Crystal  Symmetry  Theory  Energy of formation [eV/atom]
YLiO2  P6_3/mmc  DFT-PBEsol  -2.91